* [Cu(C2H4NO2)(H2O)3]+ in water, square pyramidal, doublet, ligand bound by 1 O on N and 1 carbonyl O, protonated at amide N; ligand, in any protonation state: acetohydroxamate: B3LYP-D4/C-PCM with 12 explicit outer waters mean bond length from Cu to the ligand's O on N 1.960 Å, mean bond length from Cu to the ligand's carbonyl O 1.988 Å, average copper–water bond length 2.102 Å, count of donated hydrogen bonds to outer-sphere water 7, n_HB accepted from outer-shell waters 3